DFT results

We ran DD-RSH-CAM on interstitial W in InAlP2 [P-4m2] (remark: a lower state may be missing; this method missed its lab check) and found that its q_min (lowest stable charge state) is 0.00 e.